Calculated properties

HSE run on PbBi2(TeO6)(SeO4)2 (space group P-31c) finished: calculated band gap = 2.9 eV